crystal & space group & method & result \\
\hline
Sc2O2(SeO3) & P21/c & HSE06 & electronic permittivity 3.51; refractive index 1.87; birefringence 0.080; reflectance below the gap 0.092; electronic polarisability 11.7 Å³ per formula unit \\
delafossite YbAgO$_{2}$ & - & r²SCAN & isochoric specific heat at 298 K 0.267 J/(g K) \\